* rhombohedral LaYSc2O6 (space group R32): MACE-MPA-0 (machine-learned potential) ΔEf -3.6 eV atom⁻¹
* monoclinic SnGeSiN4 (space group Pm), +4.5% biaxial strain in the (100) plane: DFT-PBE maximum first-shell bond length around tin 2.147 Å, strain perpendicular to the (100) plane -4.102 %